Q: What does r²SCAN give for AsB2P (#65)?
A: The volume is 13.3 Å³/atom.

Q: What does HSE06 give for MgO3Ti2 (#166)?
A: The theoretical least direct gap is 1.18 eV.

Q: What does r²SCAN give for Ta5Ge6 (P-1) (no spin)?
A: The theoretical band gap is 0.00 eV.

Task: estimate the r²SCAN+rVV10 result for LiZn3InS5 (C2).
Answer: energy of formation -1.01 eV/atom

Q: What does HSE06 give for SnB4O7 (P2/c)?
A: The theoretical band gap is 3.93 eV.

Task: estimate the r²SCAN result for TlLa4AlTiTa4O20 (P21).
Answer: energy of formation -3.30 eV/atom

Q: What does r²SCAN give for a (100)-oriented MoTaW2 surface (#51)?
A: The surface energy is 3.27 J/m2.

Q: What does r²SCAN+rVV10 give for a (11-20)-oriented Bi3Nb2Sc3 surface (#193)?
A: The surface energy is 1.27 J/m2.